First-principles data

With r2SCAN+D3(BJ)-ATM, we obtain for PdMgSn in F-43m a V/N of 20.6 A^3/atom.

With HSE06+D3, we obtain for AsSeCl in P3m1 (under 1 GPa) a V/N of 23.2 A^3/atom.

Calculations on ZrZnIn in P63/mmc with HSE yield a V/N of 19.5 A^3/atom.

Calculations on Sr6Bi3I2Br in C2/m with r2SCAN+D3(BJ)-ATM yield a V/N of 39.5 A^3/atom.